First-principles data

PET-OMAD-S (machine-learned potential) predicts that neutral Cu_Be (12-fold site) in monoclinic Be4CuAl [Cm, No. 8] (-4.5% biaxial (110) strain, 36-atom supercell, elemental reference states) has an E_form of -0.38 eV.
DFT (LDA) gives the (001) surface of rock-salt TiC [Fm-3m] (8.6 Å film) (remark: doubtful: it includes the strain energy of another functional's geometry) an E_surf of 2.11 J/m^2. In experiments on TiC (Fm-3m), the mean surface energy is 1.19 J/m² (face).
GFN1-xTB (tight binding) gives cubic In4SbP3 [P-43m, No. 215] a Vickers hardness (empirical model) of 2.294 GPa, a vL (polycrystal) of 4.082 km/s, a transverse wave speed cT in a polycrystalline solid of 1.751 km/s and a θD^el of 193.5 K.
DFT-PBE predicts that Pd_Ir in double perovskite Ba2CaIrO6 (on 1 of 4 sublattice sites) (remark: not the ground state) has an a-axis length of 8.466 angstrom, a doped-site bond distance d_avg, averaged over the 6 nearest neighbours of 2.007 angstrom and a relative variation of the volume per atom of -0.041 %.
PET-OMat-S (machine-learned potential) predicts that trigonal ScCoTeSe [P3m1, No. 156] has a lowest q = 0 optical phonon frequency ν_opt (minus sign if imaginary) of 84.93 1/cm.
DFT-PBEsol gives trigonal Sn2GeSeTe2 [P3m1, No. 156] a lowest q = 0 optical phonon frequency ν_opt (minus sign if imaginary) of 56.17 1/cm.
DFT-r2SCAN gives P_Se (site 1 of 3) in tetragonal Cd4ZnSe5 [I-4m2, No. 119] (20% P doping) an a-axis length of 4.162 angstrom, a length of lattice vector c of 30.96 angstrom, a doped-site bond distance d_avg, averaged over the 4 nearest neighbours of 2.550 angstrom and a relative variation of the volume per atom of -2.798 %.
HSE06@PBE predicts that the (100) orthorhombic ZnGeN2 surface [Pna21, No. 33] (13.6 Å thin film) has a theoretical band gap Eg of 2.42 eV. In the lab, bulk ZnGeN2 (Pna21) shows a band gap of 3.2 eV.
DFT-r2SCAN predicts that Ta_Mo (site 4 of 4) in trigonal TiMo2SiC4 [P3m1, No. 156] (8.33% Ta doping) has an a-axis length of 3.200 angstrom, a length of lattice vector c of 22.19 angstrom, a doped-site bond distance d_avg, averaged over the 4 nearest neighbours of 2.054 angstrom and a relative variation of the volume per atom of 0.425 %.
DFT-PBEsol gives monoclinic LaYNb2O8 [C2, No. 5] an average volume per atom of 12.8 Å^3/atom.
DFT-PBE gives the (010) monoclinic Pb6SSe5 surface [C2/m, No. 12] (13.1 Å thin film) an average nearest-neighbour interatomic distance of 2.881 angstrom, an extent of the slab's atomic coordinates along the surface normal of 11.01 angstrom and a smallest interatomic separation of 2.776 angstrom.
DFT (LDA) predicts that neutral Zn_Pd in rhombohedral PdZn [R-3m, No. 166] (32-atom supercell) has an average outward displacement of the defect's nearest neighbors of -0.016 angstrom and a maximum change in position of a host atom of 0.063 angstrom.